Computed values

Calculations on In₂GaAlP₄ (P4̄m2, No. 115) with PET-OMat-S (machine-learned potential) yield a V/N of 23.5 Å3/atom.